With transition-state theory on HSE06-D3(BJ)//r2SCAN+rVV10 with a ωB97M-V cluster correction, we obtain for the reaction Ge2H6(g) → Ge2H5* + H* (dissociative adsorption) at two bonded surface atoms (bare Ge and bare Ge) on H-terminated Ge(110) except at the reaction site (1.36 nm² cell) (remark: r2SCAN+rVV10 missed its lab check on barriers) a log10 of the rate of crossing the barrier in s⁻¹ (from the gas at 1 Torr, per free site, 300 °C) of -1.9, a log10 of the rate of crossing the barrier in s⁻¹ (from the gas at 1 Torr, per free site, 400 °C) of -1.4, a log10 of the rate of crossing the barrier in s⁻¹ (from the gas at 1 Torr, per free site, 500 °C) of -1.0, a log10 of the rate constant of crossing the barrier in s⁻¹ (from the adsorbed state, 300 °C) of 4.8, a log10 of the rate constant of crossing the barrier in s⁻¹ (from the adsorbed state, 400 °C) of 5.9 and a log10 of the rate constant of crossing the barrier in s⁻¹ (from the adsorbed state, 500 °C) of 6.7.
Calculations on the reaction O-HfCl3* + H2Se → O-HfCl2(SeH)* + HCl (co-reactant's ligand exchange; following O-H* + HfCl4 → O-HfCl3* + HCl; the grafted Hf is bonded to one O and one OH of the surface) on hydroxylated α-cristobalite SiO$_2$(101) with 4.9 single silanols per nm² (1.63 nm² cell) with transition-state theory on HSE06-D3(BJ)//r2SCAN+rVV10 (remark: r2SCAN+rVV10 missed its lab check on barriers; a lower path may exist; the products lie above the transition state) yield a log10 of the rate of crossing the barrier in s⁻¹ (from the gas at 1 Torr, per free site, 100 °C) of -4.4, a log10 of the rate of crossing the barrier in s⁻¹ (from the gas at 1 Torr, per free site, 200 °C) of -3.2, a log10 of the rate of crossing the barrier in s⁻¹ (from the gas at 1 Torr, per free site, 300 °C) of -2.4, a log10 of the rate of crossing the barrier in s⁻¹ (from the gas at 1 Torr, per free site, 400 °C) of -1.8, a log10 of the rate constant of crossing the barrier in s⁻¹ (from the adsorbed state, 100 °C) of 0.4 and a log10 of the rate constant of crossing the barrier in s⁻¹ (from the adsorbed state, 200 °C) of 2.9.
With transition-state theory on HSE06-D3(BJ)//r2SCAN+rVV10, we obtain for the etch step F2(g) → F (on a further Si) + F (on its neighbour Ge and a further Si), with the surface's Ge-Si parted (the first reaction of F2 near the Ge-Ge back bond of (*Ge)2GeF2; once the site has reacted with 1 F2) on Si0.5Ge0.5(100)-(2×1), with one F on each dimer atom (1.22 nm² cell) (remark: r2SCAN+rVV10 missed its lab check on barriers; another bond may react more easily; one random arrangement of the alloy; the saddle may be that of another motion) a log10 of the rate of crossing the barrier in s⁻¹ (from the gas at 1 Torr, per free site, 25 °C) of 2.7, a log10 of the rate of crossing the barrier in s⁻¹ (from the gas at 1 Torr, per free site, 250 °C) of 3.0 and a log10 of the rate of crossing the barrier in s⁻¹ (from the gas at 1 Torr, per free site, 600 °C) of 3.3.
Calculations on the reaction H2(g) + Cl* → H* + HCl(g) (exchange with a surface group; the two bonds swap partners) at a surface Si atom on Si(001)-(2×1)-Cl surface (2.36 nm² cell) with transition-state theory on RPBE//r2SCAN+rVV10 (remark: not checked against measurements) yield a log10 of the rate of crossing the barrier in s⁻¹ (from the gas at 1 Torr, per free site, 400 °C) of -13.5, a log10 of the rate of crossing the barrier in s⁻¹ (from the gas at 1 Torr, per free site, 600 °C) of -9.4, a log10 of the rate of crossing the barrier in s⁻¹ (from the gas at 1 Torr, per free site, 800 °C) of -6.9 and a log10 of the rate of crossing the barrier in s⁻¹ (from the gas at 1 Torr, per free site, 1000 °C) of -5.1.
With transition-state theory on ωB97M-V//r2SCAN+rVV10, we obtain for the etch step (*N)2(*NH)SiF + H2O(g) → (*N)(*NH)SiF(OH) + *NH (H2O breaking the Si-N back bond (to *N)) on NH$_2$/NH-terminated β-Si$_3$N$_4$(0001) (6.0 and 6.0 nm⁻², respectively) (1.50 nm² cell) (remark: r2SCAN+rVV10 missed its lab check on barriers; a lower path may exist) a log10 of the rate of crossing the barrier in s⁻¹ (from the gas at 1 Torr, per free site, 25 °C) of -36.2, a log10 of the rate of crossing the barrier in s⁻¹ (from the gas at 1 Torr, per free site, 250 °C) of -20.0, a log10 of the rate of crossing the barrier in s⁻¹ (from the gas at 1 Torr, per free site, 600 °C) of -11.2, a log10 of the rate constant of crossing the barrier in s⁻¹ (from the adsorbed state, 25 °C) of -32.8, a log10 of the rate constant of crossing the barrier in s⁻¹ (from the adsorbed state, 250 °C) of -14.0 and a log10 of the rate constant of crossing the barrier in s⁻¹ (from the adsorbed state, 600 °C) of -4.0.
Calculations on the etch step CF4(g) → CF3 (on 1 Hf and 1 O) + F (on 2 Hf) (CF4 breaking its C-F bond) on bare (001) surface of monoclinic HfO$_2$ (1.06 nm² cell) with transition-state theory on r2SCAN+rVV10 (remark: not checked against measurements; the surface is metastable, as it has a lower form) yield a log10 of the rate of crossing the barrier in s⁻¹ (from the gas at 1 Torr, per free site, 25 °C) of -17.3, a log10 of the rate of crossing the barrier in s⁻¹ (from the gas at 1 Torr, per free site, 250 °C) of -9.0, a log10 of the rate of crossing the barrier in s⁻¹ (from the gas at 1 Torr, per free site, 600 °C) of -4.4, a log10 of the rate constant of crossing the barrier in s⁻¹ (from the adsorbed state, 25 °C) of -12.7, a log10 of the rate constant of crossing the barrier in s⁻¹ (from the adsorbed state, 250 °C) of -2.0 and a log10 of the rate constant of crossing the barrier in s⁻¹ (from the adsorbed state, 600 °C) of 3.6.
With transition-state theory on rev-vdW-DF2//r2SCAN+rVV10, we obtain for the etch step *Ti + *OH + HF(g) → *Ti-F + H2O(g) (HF turning OH into H2O; once the site has reacted with 1 HF) on pristine (101) facet of anatase TiO$_2$ (1.16 nm² cell) (remark: not checked against measurements; the barrier may be largely the molecule's release from another site; the products lie above the transition state) a log10 of the rate of crossing the barrier in s⁻¹ (from the gas at 1 Torr, per free site, 600 °C) of 4.1, a log10 of the rate constant of crossing the barrier in s⁻¹ (from the adsorbed state, 25 °C) of 7.3, a log10 of the rate constant of crossing the barrier in s⁻¹ (from the adsorbed state, 250 °C) of 9.7 and a log10 of the rate constant of crossing the barrier in s⁻¹ (from the adsorbed state, 600 °C) of 11.1.
Calculations on the etch step CH3F(g) → CH3 (on 1 O) + F (on 1 Mg) (CH3F breaking its C-F bond) on bare MgO(100) (1.41 nm² cell) with transition-state theory on HSE06-D3(BJ)//r2SCAN+rVV10 (remark: not checked against measurements) yield a log10 of the rate of crossing the barrier in s⁻¹ (from the gas at 1 Torr, per free site, 25 °C) of -33.1, a log10 of the rate of crossing the barrier in s⁻¹ (from the gas at 1 Torr, per free site, 250 °C) of -17.8, a log10 of the rate of crossing the barrier in s⁻¹ (from the gas at 1 Torr, per free site, 600 °C) of -9.4, a log10 of the rate constant of crossing the barrier in s⁻¹ (from the adsorbed state, 25 °C) of -29.2, a log10 of the rate constant of crossing the barrier in s⁻¹ (from the adsorbed state, 250 °C) of -11.5 and a log10 of the rate constant of crossing the barrier in s⁻¹ (from the adsorbed state, 600 °C) of -2.1.